DFT results

At the DFT-r2SCAN level, In2 Ir2 Ni1 Zn1 Zr3 (Amm2) shows an average atomic basin volume of zirconium from Bader analysis of 13.9 Å3, an average atomic basin volume of nickel from Bader analysis of 15.7 Å3, an average atomic basin volume of iridium from Bader analysis of 24.6 Å3, an average atomic basin volume of zinc from Bader analysis of 14.7 Å3 and an average atomic basin volume of indium from Bader analysis of 19.6 Å3. At the r2SCAN+rVV10 level, Bi3 Nd4 (I4̄3d) shows an average atomic basin volume of neodymium from Bader analysis of 24.2 Å3 and an average atomic basin volume of bismuth from Bader analysis of 42.4 Å3. At the DFT-r2SCAN level, B5 Er3 O12 (Pmna) shows an average atomic basin volume of erbium from Bader analysis of 12.0 Å3, an average atomic basin volume of boron from Bader analysis of 1.2 Å3 and an average atomic basin volume of oxygen from Bader analysis of 11.7 Å3. At the DFT-r2SCAN level, Ga2 Ge1 Mn2 (C2/m) shows an average atomic basin volume of manganese from Bader analysis of 12.3 Å3, an average atomic basin volume of gallium from Bader analysis of 17.5 Å3 and an average atomic basin volume of germanium from Bader analysis of 18.8 Å3.